GGA-PBEsol gives a sheet of GaS a calculated lowest direct band-gap energy E_dir of 2.590 eV. GGA-PBEsol predicts that Ge2Bi2Se2Te3 [Cm] (remark: doubtful: the gap is so narrow that the bands may be crossed or inverted) has a calculated lowest direct band-gap energy E_dir of 0.321 eV. GW (G0W0@PBEsol) predicts that ordered AlAs0.5Sb0.5 [#115] (-1% uniaxial strain along [100]) has a calculated lowest direct band-gap energy E_dir of 1.225 eV. PBE+D3(BJ) gives InGa3Se3S [#156] (+1.2% biaxial strain in the (0001) plane) a calculated lowest direct band-gap energy E_dir of 0.545 eV. GW (G0W0@PBE) predicts that sodium sulphide [#194] (at 4 GPa) has a calculated lowest direct band-gap energy E_dir of 3.606 eV. GW (G0W0@PBE) predicts that cuprite copper(I) oxide has a calculated lowest direct band-gap energy E_dir of 1.299 eV. Experimentally, it has a band gap of 2.06 eV (cuprite). LAK predicts that Hf3SnO8 [Pmm2] has a calculated lowest direct band-gap energy E_dir of 3.590 eV. r²SCAN gives LaBrCl2 [#6] a calculated lowest direct band-gap energy E_dir of 4.098 eV. HSE06@PBE predicts that Ba2HgGa2O6 [R-3m] has a calculated lowest direct band-gap energy E_dir of 2.146 eV. LDA predicts that GaAl6N7 [#160] (+1.5% biaxial strain in the (0001) plane) has a calculated lowest direct band-gap energy E_dir of 3.248 eV. HSE predicts that a freestanding sheet of mercury(II) bromide has a calculated lowest direct band-gap energy E_dir of 3.327 eV. WC gives HfZr2TiO8 [#6] (-2.4% biaxial strain in the (001) plane) a calculated lowest direct band-gap energy E_dir of 3.019 eV.